Formula, Case, Method, Remark, Enthalpy at 298 K relative to the separated reactants [kJ/mol]
post-reaction complex of the gas-phase protolysis Hf(N(CH3)2)4 + N2H4 → Hf(N(CH3)2)3(NH2NH) + HN(CH3)2, multiplicity = 1, PBE0-D3(BJ)//ωB97X-D3(BJ), not checked against measurements, -79.8
initial complex formed between W(NH2)F5 and NH3 in the gas phase before protolytic cleavage to W(NH2)2F4 and HF, multiplicity = 1, PW6B95-D3(BJ)//ωB97X-D3(BJ), not checked against measurements, -62.6
reactant adduct in the vapor-phase ligand-exchange step Ta(C2H5)F4 + Zn(C2H5)2 → Ta(C2H5)2F3 + Zn(C2H5)F, multiplicity = 1, ωB97M-V//ωB97X-D3(BJ), not checked against measurements, -32.3
the reactant complex of the gas-phase protolysis WOCl4 + HN(CH3)2 → WO(N(CH3)2)Cl3 + HCl, singlet, ωB97M-V//ωB97X-D3(BJ), not checked against measurements, -107.4
product-side complex on the gas-phase ligand-exchange pathway from MoOF4 + TiCl4 to MoOClF3 + TiCl3F, multiplicity = 1, r2SCAN-D4//ωB97X-D3(BJ), not checked against measurements, -43.8
product complex of the gas-phase reaction Mo(MeCp)(CO)2(NO) + SiH(OSiH3)3 → MoH(CO)2(NO) + Si(OSiH3)3(cyclo[C(CH3)CHCHCHCH]), singlet; second reactant: a molecular model of a hydride; surface modeled: silica, PW6B95-D3(BJ)//ωB97X-D3(BJ), not checked against measurements, 137.0
the product complex of the gas-phase protolysis ScCp2Cl + HI → ScCp2I + HCl, singlet, ωB97M-V//ωB97X-D3(BJ), not checked against measurements, -36.9
reactant adduct in the vapor-phase ligand-exchange step SiHI2CH3 + Al(CH3)3 → SiI2(CH3)2 + AlH(CH3)2, multiplicity = 1, PBE0-D3(BJ)//ωB97X-D3(BJ), not checked against measurements, -30.8
reactant complex of the gas-phase ligand exchange CuI + Al(N(CH3)2)3 → Cu(N(CH3)2) + Al(N(CH3)2)2I, multiplicity = 1, PBE0-D3(BJ)//ωB97X-D3(BJ), not checked against measurements, -156.9
reactant complex of the gas-phase oxidative addition Ru(Me-amd)2(CO) + CH3OH → RuH(Me-amd)2(CH3O)(CO), "singlet; Me-amd: N,N'-dimethylacetamidinate", PW6B95-D3(BJ)//ωB97X-D3(BJ), not checked against measurements, -76.5
the reactant complex of the gas-phase reaction Ta(N(CH3)2)5 + SiH3OH → Ta(N(CH3)2)4(OSiH3) + HN(CH3)2, "singlet; second reactant: a molecular model of a lone silanol, in its smallest model; surface modeled: silica", PBE0-D3(BJ)//ωB97X-D3(BJ), not checked against measurements, -20.2
encounter complex of AlF3 and CH3C(O)OH in the gas-phase protolysis yielding Al(CH3C(O)O)F2 and HF, multiplicity = 1, ωB97M-V//ωB97X-D3(BJ), not checked against measurements, -173.9